SrPtP2 (Cmcm, No. 63) was studied in HSE, where its calculated bandgap energy equals 0.1 eV.
Within r²SCAN, CsBiSe2 (R-3m, No. 166) is found to have a high-frequency dielectric constant ε_∞ (r2SCAN) of 8.12.